First-principles data

| formula | space group | case | functional | remark | work function Φ [eV] |
|---|---|---|---|---|---|
| hexagonal SrAl2As2 | P6_3/mmc, #194 | (11-20) surface, 6.0 Å film | PBEsol+D3(BJ) | - | 3.73 |
| La2AgSi | P21/m | (010) surface, 6.6 Å film | HSE | - | 2.77 |
| MoCo2 | - | (001)-cut slab, about 8 Å thick ({0001} on the underlying hexagonal axes), with Al for the outermost Co | HISS | doubtful | 4.53 |
| MgCu5 | - | (110)-cut slab, about 10 Å thick ({311} on the underlying cubic axes) | GGA-PBEsol | - | 4.53 |
| Sc2ZrIn | - | (100)-cut slab, about 13 Å thick ({110} on the underlying tetragonal axes) | HSE | - | 3.52 |
| tetragonal MoMn2Ga | P4/mmm, #123 | (110) surface, 6.3 Å film | GGA-PBEsol | doubtful | 4.76 |
| tetragonal CaIr2SiGe | P4/nmm, #129 | (100) surface, 8.3 Å film | DFT-LDA | - | 4.39 |
| Sc3VRu4 | P4/mmm | (110) surface, 4.4 Å film | HSE | - | 3.19 |
| MgB2 | - | (10-11)-cut slab, about 11 Å thick, with Al for the outermost Mg | MS1 | - | 4.25 |
| MgSc3Zn | Cmcm | (010) surface, 9.5 Å film | EV93 | - | 2.93 |
| TiPd2In | Fm-3m | (110) surface, 9.0 Å film | GGA-PBEsol | - | 4.31 |
| tetragonal Fe4Rh5Cu | P4/mmm, #123 | (101) surface, 11.7 Å film | HISS | - | 3.84 |
| monoclinic ZrVTe4 | P2/m, #10 | isolated sheet, 2 layers | r2SCAN+rVV10 | - | 5.29 |
| tetragonal Ca4Sb2N | I4/mmm, #139 | (100) surface, 11.8 Å film | TM | - | 3.69 |
| PtNiAl2 | - | (110)-cut slab, about 8 Å thick, with Ti for the outermost Al | HSEsol | - | 4.21 |
| tetragonal Ti3MoC4 | I4/mmm, #139 | (100) surface, 4.3 Å film | r²SCAN | - | 3.60 |
| orthorhombic Ti3SiO | Cmcm, #63 | (110) surface, 11.9 Å film | DFT-LDA | - | 3.37 |
| Zr2PtSi2Ge | Pmn21 | (100) surface, 8.1 Å film | HSEsol | - | 4.20 |
| tetragonal KCuFCl2 | I4/mcm, #140 | (100) surface, 13.9 Å film | r²SCAN | - | 6.57 |
| epsilon-Cu3Sn | Pmmn, #59 | (001) surface, 14.3 Å film | HSE | - | 4.55 |
| monoclinic W4Mo3 | C2/m, #12 | (110) surface, 8.6 Å film | GGA-PBEsol | - | 4.61 |
| VSn2 | P6422 | (0001) surface, 9.7 Å film | HSEsol | doubtful | 4.25 |
| tetragonal Ti4N3 | I4/mmm, #139 | (100) surface, 8.4 Å film | r2SCAN+D3(BJ) | - | 2.93 |
| Zr6VGa2 | - | (10-10) film, about 13 Å thick (on the ordered crystal's own axes) | optPBE-vdW | - | 3.77 |